DFT results

the gas-phase protolysis MoH2Cp2 + CH3CH(CH3)OH → MoH(CH3CH(CH3)O)Cp2 + H2 / ωB97X-D3(BJ) / Mo–H interatomic distance for the bond that reacts in the first reactant: 1.67 angstrom / Mayer bond order of the first reactant's reacting molybdenum–hydrogen bond: 0.84 / Hirshfeld charge q_Mo in reactant 1: 0.35 e / R_H–O (reacting bond in reactant 2): 0.96 angstrom / second-reactant Mayer bond order for the H–O bond that undergoes reaction: 0.98